Calculated properties

[rev-vdW-DF2] hexagonal Ba2CuGa (space group No. 194): heat of formation = -0.26 eV atom⁻¹
[r2SCAN+rVV10] trigonal RbY2BiTe2 (space group No. 164): heat of formation = -1.48 eV atom⁻¹
[RPBE] tetragonal UZr3C4(100) (space group No. 139): RPBE E_ads(NH3, molecular) = -0.54 eV
[a learned potential (on structures that it relaxed and DFT didn't)] orthorhombic Mg7Ni3O10 (space group No. 43), ion: O, by: vacancy, directions: 1: O vacancy migration barrier along the lowest-energy path (machine-learning potential) = 0.61 eV
[DFT-r2SCAN] MnFe4Co6Si (space group C2/m): maximum on-site magnetic moment = 3.34 μ_B, saturation magnetization = 2.13 T, magnitude of the spin polarisation of the Fermi-level density of states = 64 %, energy by which FM order is favored over the best competing order = 139 meV per magnetic atom
[r2SCAN+U] rhombohedral Mo17O24 (space group No. 148): elastic shear modulus = 58 GPa, Young modulus = 158 GPa
[DFT-r2SCAN] Co5Pt4 (space group Cmcm): density = 15.13 g cm⁻³, D(E_F) = 0.63 per eV per atom
[DFT-HSE06] monoclinic VB2O4 (space group No. 15): heat of formation = -2.54 eV atom⁻¹